Crystal & Symmetry & System & Functional & Remark & Result \\
\hline
GeB4O8 & C2 & - & DFT (r2SCAN) & - & ΔH$_{f}$ -2.3 eV per atom \\
Re$_{2}$OsAl$_{2}$(103) surface & I4/mmm & - & DFT (r2SCAN) & - & E$_{vac}$ − E$_{F}$ 4.7 eV \\
MnCo2As & Fm-3m & (111) surface & DFT (r2SCAN) & - & E$_{surf}$ 1.8 J/m² \\
SnSi$_{4}$Se$_{6}$S$_{4}$ & I-4 & - & hybrid DFT (HSE06) & - & average volume per atom 38 Å³ per atom \\
Na$_{8}$CaPd & Cmcm & - & r²SCAN, for the best-conducting or the mean polarisation & - & ħω_p of the lowest plasmon (most conductive polarisation or polarisation average) 6.56 eV \\
Ag3NOF10 & P1 & (010) surface & r²SCAN+rVV10 & may be polar & E$_{surf}$ 0.2 J/m² \\
NaGaBiSb3 & Pnma & (102) surface & r²SCAN+rVV10 & may be polar & E$_{surf}$ 0.6 J/m² \\
Pb$_{4}$MgSe$_{5}$ & I4 & - & r²SCAN+rVV10 & - & average volume per atom 28 Å³ per atom \\
Ba$_{3}$Sc$_{4}$O$_{9}$ & R-3 & - & DFT (r2SCAN) & - & calculated smallest direct band-gap energy E$_{g}$,dir 4.23 eV \\
KSbS$_{2}$ & C2/c & - & r²SCAN+rVV10 & - & pressure coefficient of the mean refractive index 71.12 10⁻³ per GPa; max. AOFM for longitudinal acoustic waves 249.79 10⁻¹⁵ s³/kg; largest Brillouin scattering figure of merit n⁷p²/ρv 3458 10⁻⁹ m² s/kg \\
NaCa$_{2}$AlSe$_{4}$ & Pmn2$_{1}$ & - & DFT (r2SCAN) & - & calculated density 3.64 g/cm³; energy above the convex hull of competing phases 60 meV per atom; cohesive energy of the solid 4.09 eV per atom \\
AlWO$_{4}$ & C2/m & - & the Bethe-Salpeter equation for an X-ray absorption spectrum (on r²SCAN's bands) & at one of O's 3 sites & BSE-calculated cross-section σ at the first peak of the oxygen K-edge NEXAFS spectrum 1.40 Mb \\